Task: estimate the DFT-HSE06 result for LaAg2Si2(100) (space group I4/mmm) (6.4 Å film).
Answer: vacuum work function 3.81 eV

Q: What does DFT-r2SCAN give for K2TlSbCl6 (space group R3)?
A: The length of lattice vector a is 7.716 Å and the unit cell dimension c is 19.60 Å.

Task: estimate the DFT-PBEsol result for Ca2MgZn4Al3 (space group C222).
Answer: length of lattice vector a 5.936 Å, cell length b 5.955 Å and unit cell dimension c 11.13 Å

Task: estimate the HSE06+D3 result for an atomically thin sheet of InGaSSe (space group P3m1) (2 layers).
Answer: electron effective mass 0.19 m_e

Task: estimate the DFT-PBEsol result for Zr3RhN(110) (space group Cmcm) (6.2 Å film).
Answer: calculated energy gap 0.00 eV

Task: estimate the DFT-PBEsol result for Nb2WAlC2 (space group P63mc).
Answer: density of states within about 0.4 eV of the Fermi energy 0.394 states/eV per atom

Q: What does DFT-PBEsol give for Si-site Sb (Sb_{Si}) in Sc4SiTe3 (space group I4/mmm) (1 in 4)?
A: The ΔE_sub is -0.77 eV.

Q: What does DFT-r2SCAN give for a neutral Pt vacancy (Vac_{Pt}) in Hf2VPtN (space group P4/mmm) (30-atom cell)?
A: The spin polarisation near the Fermi level is -11.03 % and the total spin magnetic moment of the cell is 8.213 Bohr magnetons.

Task: estimate the DFT-r2SCAN result for a neutral Mg vacancy (V_{Mg}) in MgSc2In (space group Cmcm) (32-atom cell).
Answer: average outward relaxation of the first-neighbor shell around the defect -0.058 Å and greatest distance moved by any host atom 0.149 Å

Task: estimate the DFT-HSE06 result for neutral interstitial Ag (Ag_{i}) in Mg5RhAg (space group P4/mmm) (28-atom cell, from the pure elements) (remark: doubtful: it includes the strain energy of another functional's geometry).
Answer: defect formation enthalpy ΔHf -0.70 eV

Q: What does DFT-PBEsol give for CsMo3S3 (space group P6_3/m)?
A: The calculated energy gap is 0.00 eV.

Task: estimate the DFT-HSE06 result for the (11-20) surface of MgIn6Sn2 (space group P-3m1) (10.3 Å film) (remark: doubtful).
Answer: density of states within about 0.2 eV of the Fermi energy 0.311 states/eV per atom